DFT results

Within r2SCAN, Li substituting for Pd (4-fold site) in Pd2Si in P31m (1 in 18) is found to have a lattice parameter a of 6.517 angstrom, a lattice parameter c of 3.431 angstrom, an average distance from the impurity site to the 4 nearest atoms of 2.523 angstrom and a relative change in volume per atom of -0.461 %.
An Ag dopant on a Ru site (site 3 of 5) in RhRu3 in P-6m2, #187 (dopant: Ag, 11.1%) was studied in SCAN, where its density of states N(E) averaged over approximately EF ± 0.4 eV equals 0.856 states/eV per atom.
CrMo (010) in Cmmm, #65 (8.5 Å thick) was studied in optB86b-vdW (remark: doubtful: it includes the strain energy of another functional's geometry), where its surface energy per unit area equals 3.12 J/m2.
Ni9SbSi2 in P4/mmm, #123 was studied in PET-OMat-S (machine-learned potential), where its GH equals 87.82 GPa, its polycrystalline Young's modulus (Hill) equals 229.2 GPa, its c11 equals 288.7 GPa, its c12 equals 149.6 GPa, its c13 equals 151.6 GPa and its c33 equals 282.3 GPa.
WMoSTe3 in P21/m was studied in HSE06, where its theoretical direct band gap equals 1.377 eV and its median optical transition energy E_med equals 3.857 eV.
CHf4N in Cmmm, #65 was studied in PBEsol, where its ΔHf equals -1.04 eV/atom.
A Sn dopant on a Ti site in NTi3 in R-3c, #167 (1 out of 24) was studied in HSE06, where its substitution energy equals 1.78 eV.
AsBaSc (101) in P4/nmm, #129 (7.9 Å thick) was studied in PBEsol, where its vacuum work function equals 2.32 eV.
Within HSE06, Ca2GaP3Pt7 in I-4m2, #119 is found to have a density of states N(E) averaged over approximately EF ± 0.4 eV of 0.256 states/eV per atom.
GeIr2LaSn in Cmme, #67 was studied in r2SCAN, where its lattice parameter a equals 6.254 angstrom, its b equals 6.256 angstrom and its lattice parameter c equals 10.45 angstrom.
ordered Hf0.5Zr1.5N in P-3m1, #164 was studied in PBEsol, where its density of states N(E) averaged over approximately EF ± 0.4 eV equals 0.747 states/eV per atom.
Within PBEsol, N2OTi6 (10-10) in P-31m, #162 (17.8 Å thick) is found to have a surface energy per unit area of 2.83 J/m2.
Within LDA, InBi in F-43m is found to have a density of states N(E) averaged over approximately EF ± 0.4 eV of 0.143 states/eV per atom.
Within SG4, BiInS2 (010) in P2_1/m, #11 (11.1 Å thick) (remark: doubtful: it includes the strain energy of another functional's geometry) is found to have a surface energy per unit area of 0.31 J/m2.
Within GAM, a P dopant on a S site (site 1 of 3) in a sheet of AlInS3 (1 out of 24) is found to have a theoretical E_gap (HOMO-LUMO) of 0.945 eV.
strontium zinc oxide (010) in Pnma, #62 (5.0 Å thick) was studied in SevenNet-0 (machine-learned potential), where its surface energy per unit area equals 1.21 J/m2.